Computed values

## bare W(110) vs. amorphous Si3N4 (4.3 nm⁻² NH2, 4.3 nm⁻² NH), initial uptake of SiH2I2 after the inhibitor (dimethylamino)trimethylsilane (100 Pa; a layer with a one-molecule gap in each cell wherever it stays), P_prec = 10 Pa
transition-state theory on r²SCAN+rVV10 (no better than guessing on published processes) results
remark: this method missed its lab check on sticking probabilities; first steps on ideal surfaces, not a film's selectivity; one patch of a glass that a learned potential made; the slab has a lower form; this approach missed its lab check on selectivity; uptake on W(110) may be too high
log10(R_W(110)/R_Si3N4) for uptake at 250 °C: 1.6
log10(R_W(110)/R_Si3N4) for uptake at 400 °C: 2.5
log10(R_W(110)/R_Si3N4) for uptake at 550 °C: 3.1